{"formula": "vapor-phase conversion of HfH2(CH3O)2 and SiH4 into HfH3(CH3O) and SiH3OCH3 by exchange of ligands", "xc": "PBE0-D3(BJ)//ωB97X-D3(BJ)", "remark": "not checked against measurements; the saddle lies below the separated products", "activation enthalpy at 298 K (from separated reactants, singlet path) [kJ/mol]": 51.5}
{"formula": "the gas-phase protolysis WH2Cl3 + H2 → WH3Cl2 + HCl", "xc": "PW6B95-D3(BJ)//ωB97X-D3(BJ)", "remark": "the same calculation in ωB97M-V missed its lab check on activation energies; the saddle lies below the separated products; a structure keeps a stray imaginary mode; strong spin-orbit coupling is left out", "activation enthalpy at 298 K (from separated reactants, doublet path) [kJ/mol]": 95.8}
{"formula": "vapor-phase exchange reaction of Sn(CH3)4 with SiH3N(CH3)2 yielding Sn(N(CH3)2)(CH3)3 and SiH3CH3", "xc": "PW6B95-D3(BJ)//ωB97X-D3(BJ)", "remark": "not checked against measurements", "activation enthalpy at 298 K (from separated reactants, singlet path) [kJ/mol]": 158.2}
{"formula": "vapor-phase protolysis SiH2(CH3)(N(CH3)2) + H2 -> SiH3N(CH3)2 + CH4", "xc": "PBE0-D3(BJ)//ωB97X-D3(BJ)", "remark": "the same calculation in ωB97M-V missed its lab check on activation energies", "activation enthalpy at 298 K (from separated reactants, singlet path) [kJ/mol]": 251.3}
{"formula": "the gas-phase abstraction Cu(hfac)(vtms) + CH3 → Cu(Si(CH2)(CH3)2(CHCH2))(hfac) + CH4", "case": "hfac: hexafluoroacetylacetonate, vtms: vinyltrimethylsilane, SiC5H12", "xc": "PBE0-D3(BJ)//ωB97X-D3(BJ)", "remark": "the same calculation in ωB97M-V missed its lab check on activation energies", "activation enthalpy at 298 K (from separated reactants, doublet path) [kJ/mol]": 29.5}
{"formula": "protolytic elimination of CH4 from Ta(CH3)2(NH2)Cl2 + NH3 to form Ta(CH3)(NH2)2Cl2 in the gas phase", "xc": "r2SCAN-D4//ωB97X-D3(BJ)", "remark": "the same calculation in ωB97M-V missed its lab check on activation energies", "activation enthalpy at 298 K (from separated reactants, singlet path) [kJ/mol]": 40.8}
{"formula": "protolytic elimination of HI from MoO2I2 + H2O2 to form MoO2(OOH)I in the gas phase", "xc": "ωB97M-V//ωB97X-D3(BJ)", "remark": "this method missed its lab check on activation energies", "activation enthalpy at 298 K (from separated reactants, singlet path) [kJ/mol]": 41.1}
{"formula": "the gas-phase protolysis PtClF(CO)2 + HF → PtF2(CO)2 + HCl", "xc": "PW6B95-D3(BJ)//ωB97X-D3(BJ)", "remark": "the same calculation in ωB97M-V missed its lab check on activation energies", "activation enthalpy at 298 K (from separated reactants, singlet path) [kJ/mol]": 84.8}